Computed values

clean (110) surface of tungsten, surface W atom (bonded to 10 W, and to C and In of the adsorbate; level with the adsorbate-free surface's top heavy atom) beside the adsorbed product of the step InMe3 → InMe2* + Me*, adsorption density 0.88 nm⁻² / r2SCAN on r2SCAN+rVV10 geometries (remark: the product may have lower forms) / Bader charge of W (ground state) 0.21 e / Bader charge of W (with the core hole, counting its charge) -0.38 e